DFT results

According to DFT (LDA), neutral Se_Sn in trigonal Cd₂SnSe₃ in P3̄m1, no. 164 (24-site supercell, all Δμ = 0 relative to the elemental phases) (remark: doubtful: it includes the strain energy of another functional's geometry) has a formation energy E_f of 1.72 eV. At the PW91 level, the orthorhombic ZrTaIr₂Si₂(100) surface in Pmn2₁, no. 31 (7.8 Å thick) (remark: doubtful: it includes the strain energy of another functional's geometry) shows a specific surface energy of 2.55 J/m2.